At the RPBE ΔSCF on r2SCAN+rVV10 geometries level, an N atom (bonded to 2 H and C, and to Ti of the surface) of intact adsorbed MeNH2 on clean C54-TiSi₂(001) slab (at a coverage of 0.64/nm²) (remark: its lab check passed, but had no case like this; the thin slab distorts; the surface is metastable, as it has a lower form) shows an E_B(N 1s) (E_F = 0, calibrated to one experimental line) of 400.57 eV.